Simulation summary

crystal & symmetry & case & theory & remark & result & experiment \\
\hline
InZnScY & F-43m & (110)-oriented surface, slab thickness = 7.5 Å & DFT-HSE06 & doubtful: it includes the strain energy of another functional's geometry & surface energy σ 1.13 J/m^2 & - \\
Sn2InPd2Au & P-3m1 & (11-20)-oriented surface, slab thickness = 6.8 Å & PET-MAD-S 1.6 (machine-learned potential) & - & surface energy σ 0.74 J/m^2 & - \\
Be4B & P4/nmm & (100)-oriented surface, slab thickness = 5.0 Å & r2SCAN+D3(BJ) & - & work function 4.82 eV & - \\
Pt4La3 & R-3 & Ca_La, 1/12 substitution & DFT-PBEsol & - & density of states within about 0.4 eV of the Fermi energy 0.429 states/eV per atom & - \\
Sc2Te3 & R-3 & (11-20) surface, 7.0 Å film & DFT-PBEsol & - & E_vac − E_VBM 5.48 eV & - \\
Ni3Ge2 & R-3m & - & PET-OMat-S (machine-learned potential) & - & formation energy per atom -0.30 eV/atom & - \\
zinc-blende HgSe & F-43m & - & DFT-PBEsol & - & calculated energy band gap 0.00 eV & band gap = 0.0 eV (zero-gap material) \\
In8Sr & I4/mmm & neutral Sr_In (next to 11 In and 1 Sr), supercell of 27 atoms & DFT-r2SCAN & - & density of states within about 0.4 eV of the Fermi energy 0.414 states/eV per atom & - \\